r2SCAN-L run on trigonal Zr₆SiSb₂ (P31m, no. 157), neutral Si-on-Sb antisite, calculated in a cell of 27 atoms (remark: doubtful: the average over energy may be far from the value at the Fermi level itself, and can even change the other way) finished: DOS within ~0.4 eV of E_F = 0.495 states/eV per atom
r²SCAN run on monoclinic SrH₂PbO₂Br₂ (Cm, no. 8) finished: closest atom–atom distance = 0.966 Å